Calculated properties

half-Heusler MgCuBi [F-43m], (111) surface, ending in half a plane of Mg over Bi | r2SCAN meta-GGA | work function φ: 3.3 eV
shandite-type Ni3Tl2S2(0001) slab, S-terminated, with Ni3Tl beneath | r2SCAN meta-GGA | work function φ: 5.3 eV
Mn3FeB4 [Pm], (012) surface, ending in 2 B over 2 Mn | r2SCAN meta-GGA | work function φ: 4.8 eV
VCoNiRh(010) slab [Pmmm, No. 47], VCo-terminated, with NiRh beneath | r2SCAN meta-GGA | work function φ: 4.6 eV
V4SiSb2(110) slab [I4/mcm, No. 140], terminated by half a plane of Sb, with 2 V beneath | r2SCAN meta-GGA | work function φ: 5.0 eV
ScHf3S6 [C2/m], (10-1) surface, ending in ScHf3S6 over ScHf3S6 | r2SCAN meta-GGA | work function φ: 3.9 eV
TiAuGa2(001) slab [P4/mmm, No. 123], terminated by 2 Ga, with TiAu beneath | r2SCAN meta-GGA | work function φ: 4.7 eV
YbZn2As2(10-10) slab [P-3m1, No. 164], terminated by half a plane of ZnAs, with ZnAs beneath | r2SCAN meta-GGA | work function φ: 5.1 eV